r²SCAN gives AgGa8Al5 in I-4, #82 a per-atom electron population of the occupied Ag(4d) states of 9.8, a centre of gravity of the occupied Ag 4d states with respect to the Fermi energy of -5.23 eV, a per-atom electron population of the occupied Ga(4s) states of 1.1, a centre of gravity of the occupied Ga 4s states with respect to the Fermi energy of -6.17 eV, a per-atom electron population of the occupied Ga(4p) states of 2.1 and a centre of gravity of the occupied Ga 4p states with respect to the Fermi energy of -4.12 eV.
r²SCAN predicts that SrYRh6B4 in Pmmm, #47 has a per-atom electron population of the occupied Y(4d) states of 2.0, a centre of gravity of the occupied Y 4d states with respect to the Fermi energy of -2.90 eV, a per-atom electron population of the occupied Rh(4d) states of 8.2, a centre of gravity of the occupied Rh 4d states with respect to the Fermi energy of -3.46 eV, a per-atom electron population of the occupied B(2p) states of 2.4 and a centre of gravity of the occupied B 2p states with respect to the Fermi energy of -4.54 eV.
r2SCAN+rVV10 predicts that CsK2AgBr4 in Cmcm, #63 has a per-atom electron population of the occupied Cs(5p) states of 6.0, a barycentre of the filled part of the Cs 5p band referenced to the valence band edge Ev of -7.01 eV, a per-atom electron population of the occupied K(3p) states of 6.0, a barycentre of the filled part of the K 3p band referenced to the valence band edge Ev of -11.93 eV, a per-atom electron population of the occupied Ag(4d) states of 9.9 and a barycentre of the filled part of the Ag 4d band referenced to the valence band edge Ev of -1.92 eV.
r²SCAN predicts that KZrVO5 in C2/c has a per-atom electron population of the occupied O(2p) states of 4.9 and a barycentre of the filled part of the O 2p band referenced to the valence band edge Ev of -2.32 eV.
r2SCAN+U predicts that Ba8Mn8O21 in Pm, #6 has a per-atom electron population of the occupied Ba(5p) states of 5.9, a barycentre of the filled part of the Ba 5p band referenced to the valence band edge Ev of -11.44 eV, a per-atom electron population of the occupied Mn(3d) states of 4.9, a barycentre of the filled part of the Mn 3d band referenced to the valence band edge Ev of -3.87 eV, a per-atom electron population of the occupied O(2p) states of 5.2 and a barycentre of the filled part of the O 2p band referenced to the valence band edge Ev of -2.91 eV.
r²SCAN gives pyrochlore calcium pyroantimonate a per-atom electron population of the occupied Sb(5s) states of 0.7, a barycentre of the filled part of the Sb 5s band referenced to the valence band edge Ev of -10.08 eV, a per-atom electron population of the occupied Sb(5p) states of 1.1, a barycentre of the filled part of the Sb 5p band referenced to the valence band edge Ev of -6.62 eV, a per-atom electron population of the occupied O(2p) states of 5.2 and a barycentre of the filled part of the O 2p band referenced to the valence band edge Ev of -3.75 eV.
r²SCAN gives potassium fluorotitanate (K2TiF6) in P6_3mc, #186 a per-atom electron population of the occupied K(3p) states of 6.0, a barycentre of the filled part of the K 3p band referenced to the valence band edge Ev of -9.07 eV, a per-atom electron population of the occupied Ti(3d) states of 1.8, a barycentre of the filled part of the Ti 3d band referenced to the valence band edge Ev of -2.38 eV, a per-atom electron population of the occupied F(2p) states of 5.6 and a barycentre of the filled part of the F 2p band referenced to the valence band edge Ev of -1.20 eV.
r2SCAN+rVV10 gives C6H8N2O in P2_1/c, #14 a per-atom electron population of the occupied C(2p) states of 2.6, a barycentre of the filled part of the C 2p band referenced to the valence band edge Ev of -5.38 eV, a per-atom electron population of the occupied H(1s) states of 0.6, a barycentre of the filled part of the H 1s band referenced to the valence band edge Ev of -5.50 eV, a per-atom electron population of the occupied O(2p) states of 4.7 and a barycentre of the filled part of the O 2p band referenced to the valence band edge Ev of -3.35 eV.
r²SCAN predicts that KC8 in Fddd has a per-atom electron population of the occupied K(3p) states of 5.9, a centre of gravity of the occupied K 3p states with respect to the Fermi energy of -16.39 eV, a per-atom electron population of the occupied C(2p) states of 2.9 and a centre of gravity of the occupied C 2p states with respect to the Fermi energy of -7.97 eV.
r2SCAN+rVV10 gives BaMgSbF in P4/nmm a per-atom electron population of the occupied Ba(5p) states of 6.0, a barycentre of the filled part of the Ba 5p band referenced to the valence band edge Ev of -13.05 eV, a per-atom electron population of the occupied Sb(5s) states of 1.8, a barycentre of the filled part of the Sb 5s band referenced to the valence band edge Ev of -8.50 eV, a per-atom electron population of the occupied Sb(5p) states of 4.9 and a barycentre of the filled part of the Sb 5p band referenced to the valence band edge Ev of -1.50 eV.
r²SCAN gives Sr2Cu4Zn5 in C2/m, #12 a per-atom electron population of the occupied Cu(3d) states of 9.8, a centre of gravity of the occupied Cu 3d states with respect to the Fermi energy of -3.23 eV, a per-atom electron population of the occupied Zn(3d) states of 10 and a centre of gravity of the occupied Zn 3d states with respect to the Fermi energy of -7.53 eV.
r²SCAN predicts that Sr3UO2(TeO3)4 in C2/c, #15 has a per-atom electron population of the occupied U(6d) states of 1.7, a barycentre of the filled part of the U 6d band referenced to the valence band edge Ev of -3.49 eV, a per-atom electron population of the occupied U(5f) states of 2.5, a barycentre of the filled part of the U 5f band referenced to the valence band edge Ev of -1.95 eV, a per-atom electron population of the occupied Te(5s) states of 1.3 and a barycentre of the filled part of the Te 5s band referenced to the valence band edge Ev of -7.72 eV.
r²SCAN gives Y6ZnSn2 in P-62m, #189 a per-atom electron population of the occupied Sn(5p) states of 3.3 and a centre of gravity of the occupied Sn 5p states with respect to the Fermi energy of -1.96 eV.
r2SCAN+rVV10 predicts that PbSiH2F8 in C2/m has a per-atom electron population of the occupied H(1s) states of 0.3, a barycentre of the filled part of the H 1s band referenced to the valence band edge Ev of -6.36 eV, a per-atom electron population of the occupied F(2p) states of 5.6 and a barycentre of the filled part of the F 2p band referenced to the valence band edge Ev of -2.53 eV.
r2SCAN+rVV10 predicts that Ag2In2Te3Se in C2 has a per-atom electron population of the occupied Ag(4d) states of 9.9, a barycentre of the filled part of the Ag 4d band referenced to the valence band edge Ev of -3.73 eV, a per-atom electron population of the occupied In(5s) states of 1.1, a barycentre of the filled part of the In 5s band referenced to the valence band edge Ev of -6.22 eV, a per-atom electron population of the occupied In(5p) states of 1.7 and a per-atom electron population of the occupied Te(5s) states of 1.7.
r²SCAN gives HfTiV4 in F-43m, #216 a per-atom electron population of the occupied Hf(5d) states of 3.2, a centre of gravity of the occupied Hf 5d states with respect to the Fermi energy of -1.31 eV, a per-atom electron population of the occupied Ti(3d) states of 2.8, a centre of gravity of the occupied Ti 3d states with respect to the Fermi energy of -0.85 eV, a per-atom electron population of the occupied V(3d) states of 4.0 and a centre of gravity of the occupied V 3d states with respect to the Fermi energy of -1.28 eV.
r²SCAN predicts that Ba3Au3Ga2 in Cmcm has a per-atom electron population of the occupied Ba(5p) states of 6.0, a centre of gravity of the occupied Ba 5p states with respect to the Fermi energy of -14.09 eV, a per-atom electron population of the occupied Au(5d) states of 9.7, a centre of gravity of the occupied Au 5d states with respect to the Fermi energy of -4.65 eV, a per-atom electron population of the occupied Ga(4s) states of 1.6 and a centre of gravity of the occupied Ga 4s states with respect to the Fermi energy of -5.98 eV.
r2SCAN+rVV10 predicts that C4H16ClN8NpO6 in C2/c has a per-atom electron population of the occupied O(2p) states of 4.6, a barycentre of the filled part of the O 2p band referenced to the valence band edge Ev of -4.21 eV, a per-atom electron population of the occupied N(2p) states of 4.2, a barycentre of the filled part of the N 2p band referenced to the valence band edge Ev of -6.65 eV, a per-atom electron population of the occupied H(1s) states of 0.5 and a barycentre of the filled part of the H 1s band referenced to the valence band edge Ev of -9.09 eV.
r²SCAN predicts that CdAlNpO6 in P-31c, #163 has a per-atom electron population of the occupied Np(5f) states of 3.5, a barycentre of the filled part of the Np 5f band referenced to the valence band edge Ev of -2.16 eV, a per-atom electron population of the occupied O(2p) states of 4.7 and a barycentre of the filled part of the O 2p band referenced to the valence band edge Ev of -2.51 eV.
r²SCAN predicts that NiGaSi in F-43m, #216 has a per-atom electron population of the occupied Si(3p) states of 2.8 and a centre of gravity of the occupied Si 3p states with respect to the Fermi energy of -4.07 eV.
r²SCAN gives Zr5Ti in P-62m, #189 a per-atom electron population of the occupied Zr(4d) states of 3.1, a centre of gravity of the occupied Zr 4d states with respect to the Fermi energy of -1.56 eV, a per-atom electron population of the occupied Ti(3d) states of 2.7 and a centre of gravity of the occupied Ti 3d states with respect to the Fermi energy of -1.22 eV.
r²SCAN gives La2YGa2 in P4/mbm, #127 a per-atom electron population of the occupied Ga(4s) states of 1.2, a centre of gravity of the occupied Ga 4s states with respect to the Fermi energy of -5.67 eV, a per-atom electron population of the occupied Ga(4p) states of 2.3 and a centre of gravity of the occupied Ga 4p states with respect to the Fermi energy of -1.17 eV.
r²SCAN gives K4BaGe3O9 in C2, #5 a per-atom electron population of the occupied Ge(4p) states of 1.0, a barycentre of the filled part of the Ge 4p band referenced to the valence band edge Ev of -3.35 eV, a per-atom electron population of the occupied O(2p) states of 5.1 and a barycentre of the filled part of the O 2p band referenced to the valence band edge Ev of -1.54 eV.
r²SCAN predicts that In11Sn in P6/mmm, #191 has a per-atom electron population of the occupied In(5s) states of 1.3, a centre of gravity of the occupied In 5s states with respect to the Fermi energy of -4.53 eV, a per-atom electron population of the occupied In(5p) states of 1.7, a centre of gravity of the occupied In 5p states with respect to the Fermi energy of -3.59 eV, a per-atom electron population of the occupied Sn(5s) states of 1.7 and a centre of gravity of the occupied Sn 5s states with respect to the Fermi energy of -6.34 eV.